With r2SCAN+rVV10, we obtain for Be-doped m-Hf₀.₅Zr₀.₅O₂ (P21/c), 3.12 cat% Be, with 1.56% compensating O vacancies (0% biaxial strain relative to the polar phase's (111) plane, lowest-energy orientation for this phase, one Zr₁₆Hf₁₅BeO₆₃ SQS cell) (remark: the monoclinic phase is strongly distorted) a crystallographic density of 7.615 g cm⁻³ and an effective polar optical phonon frequency of 272 1/cm.

With ωB97M-V//ωB97X-D3(BJ), we obtain for Cl loss from SnCl(OH)₃⁺ to give Sn(OH)₃⁺ in the gas phase (remark: not checked against measurements) a dissociation energy at 0 K of 1.05 eV.

Calculations on the dissociation of adsorbed MoO₂Br₂ into adsorbed MoOBr₂ and O on CH₃-precovered Mo(110) (7.1 CH₃ per nm²) (in-plane cell area 1.12 nm²) with harmonic transition-state theory on rev-vdW-DF2 (remark: this method missed its lab check on clean surfaces' barriers; may be too fast, as any rise to the separated fragments isn't counted) yield a log10 k_fwd (s⁻¹) at 200 °C of 3.2, a log10 k_fwd (s⁻¹) at 300 °C of 4.9, a log10 k_fwd (s⁻¹) at 400 °C of 6.1 and a log10 γ (reaction probability per gas-phase collision with the surface, no blocking by the layer, 300 °C) of 0.0.

Calculations on gaseous CoCl2⁺ (quintet, cation of: cobalt dichloride) with ωB97M-V//ωB97X-D3(BJ) (remark: the triplet is spin-contaminated, so the true gap may differ much) yield an Eel(S = 1) − Eel(S = 2) of 0.52 eV.

With r2SCAN-D4//PBE0-D3(BJ), we obtain for the gas-phase reaction W(CO)5(OH2) → W(CO)4(OH2) + CO (remark: this method missed its lab check) a bond dissociation enthalpy, ΔH_298 of 176.7 kJ/mol.

Calculations on AgHf (No. 129) (r2SCAN-optimized geometry) with r2SCAN+SOC + Boltzmann transport with a constant mean free path (remark: not checked against measurements) yield a transverse ordinary magnetoresistance Δρ/ρ0 (three-axis mean, B × mean free path = 100 T·nm) of 0.78 %, a transverse ordinary magnetoresistance Δρ/ρ0 (three-axis mean, B × mean free path = 1000 T·nm) of 24 %, a longitudinal Lorentz-force magnetoresistance Δρ/ρ0 (three-axis mean, B × mean free path = 100 T nm) of 0.31 % and a longitudinal Lorentz-force magnetoresistance Δρ/ρ0 (three-axis mean, B × mean free path = 1000 T nm) of 9.5 %.

With optB88-vdW//rev-vdW-DF2, we obtain for the dissociation of adsorbed CH₂C(O)CHCCH to adsorbed CH₂C(O)CHCC and H on Sc/Si-terminated ScSi(010) (unit cell with c < a < b) (remark: the same calculation in rev-vdW-DF2 missed its lab check) an activation energy from the adsorbed reactant of 1.01 eV.

With DD-RSH-CAM, we obtain for Sb on Si's site in Si2ON2 (Cmc21) (remark: an unsure finite-size correction; a charge may not be stable; the carriers may be the host's own; the host's gap may be too wide; this method missed its lab check) an ε(4−/5−) − Ev of 7.62 eV and an Ec − ε(4−/5−) of 0.48 eV.

With detailed balance with unit sticking on r2SCAN+rVV10//rev-vdW-DF2, we obtain for Al(C₂H₅)₂I adsorbate on Al-terminated γ-TiAl (110) (remark: the same calculation in rev-vdW-DF2 missed its lab check on binding energies; some starts fell apart, so it may be short-lived; the slab's lower magnetic state isn't used) a log₁₀ of the desorption rate coefficient in s⁻¹ at 200 °C of 1.6, a log₁₀ of the desorption rate coefficient in s⁻¹ at 300 °C of 4.5 and a log₁₀ of the desorption rate coefficient in s⁻¹ at 400 °C of 6.5.

With CCSD(T)//ωB97X-D3(BJ), we obtain for the gas-phase DEA channel Bi(NH₂)₂ + e⁻ → Bi(NH₂)⁻ + NH₂ (remark: not checked against measurements) a 0 K thermochemical limit for the reaction of 0.95 eV.

With HSE06 ΔSCF on r2SCAN geometries, we obtain for an Y-on-Sn substitution in rutile tin dioxide (No. 136) (charge -1, atom: O with 2 Sn at 2.00 to 2.02 Å and 1 Y at 2.21 Å, 2.2 Å from the defect) (remark: such values missed their lab check) an O 1s binding energy shift with respect to the pristine bulk of -0.93 eV.

Calculations on the gas-phase ion-pair dissociation e⁻ + GeClI₂ → GeI₂⁺ + Cl⁻ + e⁻ with r2SCAN-D4//ωB97X-D3(BJ) (remark: not checked against measurements) yield a 0 K thermochemical limit for the reaction of 7.62 eV.

Calculations on interstitial Mg in Dy₂O₃ (dysprosia) (No. 206) with DD-RSH-CAM (remark: this charge state isn't settled) yield a closest magnesium–oxygen distance, charge state +2 of 2.14 Å and a closest magnesium–oxygen distance, charge state -1 of 2.06 Å.

With ωB97X-D3(BJ), we obtain for the homogeneous gas reaction in which CoCl₂ oxidatively adds HCl to afford CoHCl₃ (remark: spin-contaminated; a species has a lower, rearranged form) a r(Cl···H) in the product (cleaved bond) of 2.60 Å, a MBO(Cl···H) for the cleaved bond in the product of 0.04, a length of the new cobalt–chlorine bond in the reaction product of 2.06 Å, a Mayer bond order of the product's new cobalt–chlorine bond of 1.09, a length of the new cobalt–hydrogen bond in the reaction product of 1.41 Å and a Mayer bond order of the product's new cobalt–hydrogen bond of 0.85.

Calculations on the reaction SiH3Cl → SiH3* + Cl* on dehydrated a-SiO₂ (1.4 free OH nm⁻², strained and exposed Si) (A = 1.45 nm² per cell) with HSE06-D3(BJ)//r2SCAN+rVV10 (remark: not checked against measurements; one patch of a glass that a learned potential made; the slab has a lower form) yield a ΔE, separated reactants → adsorbed products of -3.17 eV.

Calculations on germanium (space group Fd-3m) substitutionally doped with phosphorus to 8.1×10²⁰ atoms/cm³ (1.85 atomic percent) (neutral dopants on a regular lattice, r2SCAN cell of the dopant-free crystal) with r2SCAN meta-GGA (remark: rough, as the carriers share unlike valleys) yield an average linear lattice strain if the cell were allowed to relax of 0.062 % and a Δa/a per unit doping concentration of 0.77 Å³.

Calculations on a suspended (100)-oriented film, 1.24 nm in thickness, of CoSi₂ (cobalt disilicide) (No. 225) (9 atomic layers, Si-terminated on both sides, ordered N adlayer of 7.1 atoms/nm² on the top surface) with r2SCAN meta-GGA (remark: not checked against measurements) yield a surface binding energy per adsorbed N atom with respect to ½ N₂ (negative if favourable, not ZPE-corrected) of -1.01 eV.

With rev-vdW-DF2//r2SCAN+rVV10, we obtain for the reaction Sn* + 4 F* → Sn vacancy + SnF4(g) at a top Sn atom (originally bonded to 6 F) on SnF₄(001) slab (surface area of 1.65 nm² per cell) (remark: not checked against measurements) an energy cost of releasing the etch product from the surface into the gas phase of 3.28 eV.

Calculations on the gas-phase reaction Mg(OtBu)2 + NH3 → Mg(NH2)(OtBu) + tBuOH with transition-state theory on r2SCAN-D4//PBE0-D3(BJ) (remark: not checked against measurements; the saddle lies below the separated products; the reactants first form a complex; the barrier from the reactants' complex may be much higher) yield a log10 of the pseudo-first-order rate constant in s⁻¹ at 100 Pa of co-reactant and 200 °C of 1.5, a log10 of the pseudo-first-order rate constant in s⁻¹ at 100 Pa of co-reactant and 300 °C of 2.8 and a log10 of the pseudo-first-order rate constant in s⁻¹ at 100 Pa of co-reactant and 400 °C of 3.6.

With ωB97M-V/SMD//B3LYP-D4, we obtain for the Al–O bond-breaking reaction between HF₂⁻ and Al(OH)₂(H₂O)-OSi(OH)₃ (aluminum silicate in the cluster approximation) under aqueous conditions (with 3 extra explicit water molecules and 1 M etchant, route where the new group first attaches to the metal) (remark: this method missed its lab check; the metal has fewer neighbors than in many solids, so may react far more easily than its film; the metal may hold too few waters; ωB97M-V's barriers on metals are below measured ones; forms with a further bridge, which can be much lower, were left out) a Gibbs free energy barrier at 25 °C (largest rise from the reactants or any preceding minimum) of 59.6 kJ/mol and a log10 of the reaction rate per bond in 1/s from the Eyring equation at 25 °C with 1 M etchant of 2.3.

With rev-vdW-DF2, we obtain for C2(ads) on hex. MoSi₂(101̄1) (Si-term.) a net atoms-in-molecules (AIM) charge of the adsorbate of -2.31 e, a Δφ on adsorption at 1.07 nm² per adsorbate of -0.06 eV and a highest harmonic wavenumber of the adsorbate of 1415 1/cm.

With RPBE//rev-vdW-DF2, we obtain for CH₃N(C)CH adsorbed on the Co(0001) surface (remark: the same calculation in rev-vdW-DF2 missed its lab check) a formation energy relative to CH₄(g), NH₃(g) and H₂(g) of 5.58 eV.

Calculations on single Sb atom on a pristine graphene monolayer without a substrate with HSE06+rVV10 on r2SCAN+rVV10 geometries (remark: not checked against measurements; assumes that the spin changes freely) yield a penetration barrier through the sheet from the landing site of 11.94 eV.

Calculations on the reaction Ir(CH2CHCH2)3* → Ir(CH2CHCH2)2(CH2CCH2)* + H* on Ir(111) with rev-vdW-DF2 (remark: this method missed its lab check) yield an activation energy from the adsorbed reactant of 0.36 eV and a transition-state energy referenced to the vapour-phase reactant of -1.00 eV.